Simulation summary

DFT-PBEsol predicts that random substitution of silicon by hafnium in orthorhombic NiSi in Pnma (12.0 per 100 lattice sites, or 24% of the Si sites) (remark: the lattice partly rebuilt itself on relaxing; a cell changed shape, which a film might not allow; not fully relaxed) has a minimum Hf–Hf nearest-neighbor distance of 2.92 Å, a closest Hf···Si contact of 2.62 Å, a closest Hf···Ni contact of 2.43 Å, a minimum Si–Si nearest-neighbor distance of 2.40 Å, a closest Si···Ni contact of 2.15 Å and a minimum Ni–Ni nearest-neighbor distance of 2.26 Å.